First-principles data

r2SCAN+rVV10 gives a (110)-oriented surface of MnMoNbTa (#99) (d_slab = 8.8 Å) (remark: doubtful: the cells may be in different spin or electronic states, so their differences needn't come from the stated change) an electron work function of 4.7 eV. PBEsol gives a (110)-oriented surface of Ca₂CuLa (#99) (d_slab = 7.6 Å) an electron work function of 2.9 eV. PBEsol gives a (110)-oriented surface of CoGeNiSi (#25) (d_slab = 8.9 Å) an electron work function of 4.8 eV. N12 gives the (001) surface of Mg5In6Ga (Immm) (20.2 Å film) an electron work function of 3.7 eV. AM05 gives a (100) film of Mn2ZrGe2 (about 8 Å thick (on the ordered crystal's own axes)) an electron work function of 4.0 eV. optB88-vdW predicts that a (110)-oriented surface of ordered PbS₀.₅Se₀.₅ (#141) (d_slab = 6.4 Å) has an electron work function of 4.4 eV. r2SCAN predicts that a (010)-oriented surface of Al₂Mn (#70) (d_slab = 9.8 Å) (remark: doubtful) has an electron work function of 4.7 eV. LDA predicts that a (100)-oriented surface of InTi (#51) (d_slab = 9.7 Å) has an electron work function of 4.2 eV. HSE06 predicts that a (10-10) film of Cu2Al (about 11 Å thick ({211} on the underlying cubic axes), with In for the outermost Al) has an electron work function of 4.3 eV. HSE06 predicts that a (11-20)-oriented surface of Ca₄LaSr₂ (#156) (d_slab = 9.7 Å) has an electron work function of 2.7 eV. PBEsol gives a slab model of the (010) surface of Ni₂SnY₂ (roughly 11 Å in thickness, outermost Ni sites occupied by Pt) an electron work function of 4.1 eV. HSE06 predicts that a (110)-oriented surface of AuMg₂Sn (#123) (d_slab = 11.5 Å) has an electron work function of 4.0 eV. mBEEF predicts that a (001) film of HfCoAl2 (about 13 Å thick (on the ordered crystal's own axes)) has an electron work function of 4.1 eV. r2SCAN+SOC predicts that the (0001) surface of Mg4Au2Sn (R-3m) (7.7 Å film) has an electron work function of 3.3 eV. HISS+SOC predicts that a (010)-oriented surface of AlLa₂Si (#38) (d_slab = 9.0 Å) has an electron work function of 3.1 eV. HSE06 predicts that a (010)-oriented surface of AuCa₂Ga (#38) (d_slab = 8.2 Å) has an electron work function of 3.1 eV.